DFT results

DFT-r2SCAN gives Sc3Si2 in P4/mbm a magnetisation μ0M of 0.072 T and a spin polarization at the Fermi level of 9 %.

r2SCAN+rVV10 gives GaKSb in Pmmn a ħω_p of 4.39 eV, a vF,rms of 10.8 ×10⁵ m/s, a ρλ of 28.9 ×10⁻¹⁶ Ω m², a minimum plasma energy ħω_p of 0.62 eV, a largest principal value of ωp of 5.67 eV and a resistivity × MFP along the best axis of 17.2 ×10⁻¹⁶ Ω m².

r2SCAN+rVV10 predicts that Sr2AgCl6 in P21/c has a theoretical band-gap energy of 0.5 eV.

r2SCAN+rVV10 gives C3H5F6FeN4O3P in P-1 a mean Bader atomic volume of fluorine of 14.5 Å³.